Calculated properties

KAmSiS4 (P2_1, No. 4) by r²SCAN+rVV10 shifted to the HSE06 gap → refractive index at 589 nm (nearly perpendicular to the ab plane) 2.22, refractive index at 589 nm (along b) 2.44, refractive index at 589 nm (at 3° from a) 2.61
V2O2F3 (Cc, No. 9) by r²SCAN+U shifted to the HSE06 gap → refractive index at 589 nm (nearly perpendicular to the bc plane) 1.93, refractive index at 589 nm (at 6° from c) 3.26, refractive index at 589 nm (along b) 3.92